Computed values

* unsupported 4-cation-layer (101) slab cleaved from ferroelectric o-HfO2 (Pca21), Ps along c, 1 × (OH⁻ on the + face, H⁺ on the − face) adsorbed per cell of area 36 Å²: LDA on r²SCAN+rVV10 geometries (remark: not checked against measurements; the bare film is only metastable) ΔE_rxn per pair of charges added to the faces (clean-slab reference, H2O consumed, exothermic if negative) -2.913 eV
* unsupported 8-cation-layer (101) slab cleaved from ferroelectric o-ZrO2 (Pca21), polar axis c, 1 O²⁻ added on the positive face and 1 O²⁻ removed from the negative face per 37 Å² cell: r²SCAN+rVV10 (remark: not checked against measurements; includes the effect of the field from its faces' net charge; the bare film is only metastable) total-energy difference from the pristine slab per charge pair introduced at the surfaces (negative = stabilizing) -0.757 eV
* a free-standing (011) film of 8 cation layers cut from polar orthorhombic (Pca21) Hf0.5Zr0.5O2, polar axis c, Hf and Zr in alternate planes, with 2 H2O taken up on each face per 37 Å² cell: r²SCAN on r²SCAN+rVV10 geometries (remark: the same calculation in r2SCAN+rVV10 missed its lab check; includes the effect of the field from its faces' net charge; the bare film is only metastable; it may have no barrier to the lower form; only metastable) adsorption energy per H2O relative to the bare film (negative if favorable) -1.644 eV